Computed values

Task: estimate the binary-encounter-Bethe (BEB) theory on G0W0 levels//ωB97X-D3(BJ) result for gaseous RhCp(NCMe) (name: (acetonitrile)(cyclopentadienyl)rhodium) (remark: not checked against measurements).
Answer: electron-impact ionization rate coefficient (Maxwellian electrons, kT = 2 eV) 1.4e-15 m³/s, electron-impact ionization rate coefficient (Maxwellian electrons, kT = 3 eV) 8.5e-15 m³/s, electron-impact ionization rate coefficient (Maxwellian electrons, kT = 5 eV) 4.4e-14 m³/s and electron-impact ionization rate coefficient (Maxwellian electrons, kT = 10 eV) 2e-13 m³/s